Ta₂SbO₇ (Pna2₁, No. 33); r²SCAN+rVV10; average volume per atom: 12.2 Å³ per atom